formula; symmetry; method; incompressibility [GPa]
Ag₃Cu₇; R3̄m; EAM (force field); 113